DFT results

When LaPdGaAl (R3m, No. 160) is calculated with PET-OMAD-S (machine-learned potential), the second-order elastic constant C44 is 35.16 GPa, the VRH Poisson's ratio is 0.339, the polycrystalline longitudinal elastic wave velocity vl is 4.228 km s⁻¹, the S-wave velocity of the polycrystalline material is 2.088 km s⁻¹ and the θD from the mean sound velocity is 253.1 K.
We ran MACE-MPA-0 (machine-learned potential) on Na2MgCoF6 (R3, No. 146) and found that its second-order elastic constant C44 is 35.04 GPa, its highest Γ-point phonon frequency of the simulation cell is 464.6 cm-1, its VRH Poisson's ratio is 0.290, its polycrystalline longitudinal elastic wave velocity vl is 5.768 km s⁻¹, its S-wave velocity of the polycrystalline material is 3.135 km s⁻¹ and its θD from the mean sound velocity is 450.3 K.
We ran SevenNet-l3i5 (machine-learned potential) on CoAl3 (P-3m1, No. 164) and found that its second-order elastic constant C44 is 24.60 GPa, its VRH Poisson's ratio is 0.386, its polycrystalline longitudinal elastic wave velocity vl is 5.995 km s⁻¹, its S-wave velocity of the polycrystalline material is 2.587 km s⁻¹ and its θD from the mean sound velocity is 357.5 K.
We ran MEAM (force field) on Mn2Fe4Co (R3m, No. 160) and found that its second-order elastic constant C44 is 40.30 GPa, its VRH Poisson's ratio is 0.367, its polycrystalline longitudinal elastic wave velocity vl is 5.468 km s⁻¹, its S-wave velocity of the polycrystalline material is 2.503 km s⁻¹ and its θD from the mean sound velocity is 368.4 K.